Within DFT-r2SCAN, Zr substituting for Hf in Ti2HfCN2 (P3m1) (1 in 4) is found to have a density of states within about 0.4 eV of the Fermi level of 0.353 states/eV per atom.
Within PET-OMat-S (machine-learned potential), the ordered Sc0.6Ga0.4N (110) surface (I4/mmm, tetragonal) (8.8 Å thin film) is found to have a surface energy of 0.9 J/m2.